HSE06 (our DFT code, unrelaxed, k points: 2) run on sample 3 of the contact of amorphous Ni0.50Si0.50 on silicon with Si replaced by B at plane 1, site 1 (4 Si neighbours) finished: energy change on segregation from the bulk = -0.17 eV, electron SBH shift = 0.319 eV
HSE06+SOC run on Se_Si impurity at film site 1 in wide sample 4 of the Si/a-Ti0.50Si0.50 interface (local coordination 2 Ti + 4 Si) finished: energy change on segregation from the bulk = -3.08 eV, electron SBH shift = 0.127 eV
BEEF-vdW (VASP, free layers: 2, k points: 12, layers: 4) run on O adsorbed on monolayer Re on W(110) under -3% strain finished: adsorption energy E_ads of O at 1/4 monolayer = -3.13 eV, incremental adsorption energy of O from 1/4 to 1/2 ML coverage = -2.94 eV
LDA (VASP, on a learned potential's structure, mesh ang: 32) run on (11-22) grain boundary in ruthenium doped interstitially with sulfur at position 1 finished: segregation energy per defect = -0.85 eV
HSE06 run on Si hopping along Si⁴⁺-O-Si⁴⁺ in amorphous SiO2, model A (across 28: Si-O-Si 140°) finished: E_f (relative to the atom in c-Si) = 4.69 eV
r2SCAN (our DFT code, four layers) run on oxygen on a monolayer of Al on Ag(111) finished: adsorption energy E_ads of O at 1/4 monolayer = -4.58 eV
r2SCAN (VASP, on a learned potential's structure, cutoff ev: 450, mesh ang: 45, semicore: True) run on GB in Ru with boundary plane (10-12) finished: grain boundary energy = 1.002 J/m2
HSE06 run on C hopping along NH(for O)-Si⁴⁺-NH(for O) at a Si(001)/SiO2 interface, model B (around 4: Si-O-Si 125° and 131°) at -3.0% strain finished: E_m = 2.20 eV
the mean of r2SCAN and BEEF-vdW run on oxygen on Al(111), after 300 L of O2 at 600 K (remark: a bulk oxide is more stable) finished: E_ad of the most recently adsorbed O atoms = -4.86 eV, integral adsorption energy per O atom = -4.87 eV
r2SCAN (VASP, relaxed) run on Sn for Si in plane 4 (site 1, with 4 Si as neighbours) at a contact of amorphous Mo0.33Si0.67 on Si, sample 2 finished: energy change on segregation from the bulk = -0.06 eV, electron SBH shift = -0.137 eV, V_doped − V_undoped = 9.37 Å³
r²SCAN run on Al_Ge at film site 15 of the a-Ti0.50(Si,Ge)0.50/Si0.5Ge0.5 contact (wide sample 3, neighbors: 6 Ti, 1 Ge, 1 Si) finished: V_doped − V_undoped = -1.22 Å³, energy remaining after the dopant is removed = -0.00023 eV, unrecovered volume change after removing the dopant (magnitude) = 0.016 Å³
r²SCAN run on (10-13) GB in Ru with S and O interstitials at sites 1 and 3 respectively finished: excess volume per unit grain boundary area = 0.965 Å, specific resistance γ_R = 0.722 fΩ m²
r2SCAN (our DFT code, on a learned potential's structure, mesh ang: 48) run on Cu Σ5(210) grain boundary finished: grain boundary energy = 1.00 J/m2
ωB97M-V (Psi4) run on combined attack of HF and H2O on F(H3SiO)2Si–OSiH3 finished: reaction barrier height ΔE‡ = 0.065 eV
r2SCAN (VASP, relaxed, force limit: 0.01) run on C in a void of the film (site 1, with no as neighbours) at a contact of amorphous Ti0.33Si0.67 on Si, sample 4 finished: energy change on segregation from the bulk = -0.13 eV, electron SBH shift = -0.042 eV, V_doped − V_undoped = 2.51 Å³
CCSD(T) at the basis limit run on decomposition of F2(HO)Si–OCOF by loss of CO2 finished: reaction barrier height ΔE‡ = 0.859 eV, E(products) − E(reactants) = -1.075 eV
r²SCAN run on B for Si in the film (site 4, with 3 Ti, 1 Ge and 2 Si as neighbours) at a contact of amorphous Ti0.50(Si,Ge)0.50 on Si0.5Ge0.5, wide sample 9 finished: V_doped − V_undoped = -6.55 Å³, energy remaining after the dopant is removed = 0.0012 eV, unrecovered volume change after removing the dopant (magnitude) = 0.18 Å³
r²SCAN run on As for Si in plane 2 (site 3, with 1 Ti, 2 Ge and 2 Si as neighbours) at a contact of amorphous Ti0.62(Si,Ge)0.38 on Si0.5Ge0.5, sample 2 finished: V_doped − V_undoped = 2.38 Å³, energy remaining after the dopant is removed = 0.0015 eV, unrecovered volume change after removing the dopant (magnitude) = 0.70 Å³
HSE06+SOC run on substitutional antimony impurity at the amorphous-Ti0.50Si0.50-on-Si contact (sample 11, atomic plane 1, Si site 1, first shell of 3 Ti and 3 Si) finished: energy change on segregation from the bulk = -1.12 eV, electron SBH shift = -0.034 eV
PET-MAD (a learned potential) run on oxygen on Pt_ML/Ru(0001) exposed to 3 L O2 at 350 K finished: E_ad of the most recently adsorbed O atoms = -0.79 eV, integral adsorption energy per O atom = -1.24 eV
a tunnelling model on HSE06+SOC run on sample 4 of the contact of amorphous Ti0.33Si0.67 on silicon with Si replaced by P at plane 3, site 1 (4 Si neighbours) finished: log₁₀ of contact resistivity ρ_c in Ω-cm² = -9.45
BEEF-vdW (VASP, free layers: 2, k points: 12, layers: 4) run on O2 on O-covered Zr(0001) (θ_O = 1/2 ML) finished: ΔE‡(O2 dissociation) = 0.00 eV, ΔE for dissociative adsorption of O2 = -10.52 eV, work function Φ before O2 reaches the surface = 4.37 eV
HSE06 run on Ge migration along the O–C–O path (C replacing Si⁴⁺) at the Si(110)/SiO2 interface under +4.0% strain (model A, around site 12, Si–O–Si angles of 131° and 129°) finished: E_f (relative to the atom in c-Si) = 2.11 eV, total-energy change for the migration step = 0.04 eV, E_m = 2.46 eV
r²SCAN run on amorphous Ti0.62(Si,Ge)0.38 contact to Si0.5Ge0.5 with Ge replaced by P in the film (sample 1, site 9, neighbours: 9 Ti) finished: V_doped − V_undoped = -1.81 Å³, energy remaining after the dopant is removed = 0.00072 eV, unrecovered volume change after removing the dopant (magnitude) = 0.39 Å³